{"compound": "Cu4 Y1 Zn2", "space_group": "I4/mmm, #139", "system": "neutral yttrium on the copper site (YCu), cell size N_atoms = 28", "method": "DFT (LDA)", "DOS within ~0.4 eV of EF [states/eV per atom]": 0.394}
{"compound": "Ag5 Ca1", "space_group": "F-43m, #216", "system": "neutral calcium-site vacancy (VCa), cell size N_atoms = 24", "method": "vdW-DF2", "remark": "doubtful", "DOS within ~0.4 eV of EF [states/eV per atom]": 0.331}
{"compound": "Co1 Ir1 Mg1 Zr1", "space_group": "F-43m, #216", "method": "r2SCAN-L", "DOS within ~0.4 eV of EF [states/eV per atom]": 0.410}
{"compound": "ScPd", "space_group": "Pm-3m", "system": "Ag substituting for Pd, 3.12% Ag", "method": "EV93", "DOS within ~0.4 eV of EF [states/eV per atom]": 0.746}
{"compound": "MnFe2Si", "space_group": "Fm-3m", "method": "HISS", "remark": "doubtful: the run may have ended in a false, metastable or unconverged electronic or spin state", "DOS within ~0.4 eV of EF [states/eV per atom]": 0.561, "spin polarisation in the vicinity of the Fermi level [%]": -53.97, "highest spin moment of any atom [μB]": 3.142}
{"compound": "La6NiSn2", "space_group": "Fm-3m", "system": "Zn substituting for Ni, 1 in 4", "method": "HISS", "DOS within ~0.4 eV of EF [states/eV per atom]": 0.842}
{"compound": "Fe2 Gd1", "space_group": "Fd-3m, #227", "method": "OFR2", "DOS within ~0.4 eV of EF [states/eV per atom]": 1.037, "spin polarisation in the vicinity of the Fermi level [%]": -33.19, "highest spin moment of any atom [μB]": 6.468}
{"compound": "Mn1 Mo1 P2", "space_group": "P63/mmc, #194", "method": "HSE12s", "DOS within ~0.4 eV of EF [states/eV per atom]": 0.336, "spin polarisation in the vicinity of the Fermi level [%]": -49.68, "highest spin moment of any atom [μB]": 3.229}
{"compound": "Sr3PtGa3Ge2", "space_group": "P31m", "system": "neutral Ge vacancy, 27-atom cell", "method": "DFT (r2SCAN)", "DOS within ~0.4 eV of EF [states/eV per atom]": 0.349}
{"compound": "Bi1 Se6 Sn5", "space_group": "C2/m, #12", "method": "hybrid DFT (HSE06)", "DOS within ~0.4 eV of EF [states/eV per atom]": 0.284}
{"compound": "Ca1 O6 Rh2", "space_group": "P-31m, #162", "method": "DFT (r2SCAN)", "DOS within ~0.4 eV of EF [states/eV per atom]": 0.385, "spin polarisation in the vicinity of the Fermi level [%]": -69.56, "highest spin moment of any atom [μB]": 0.904}
{"compound": "La2Co5B4", "space_group": "Fmmm", "system": "Fe substituting for Co (site 2 of 3), 1 in 15", "method": "r2SCAN+rVV10", "DOS within ~0.4 eV of EF [states/eV per atom]": 0.377}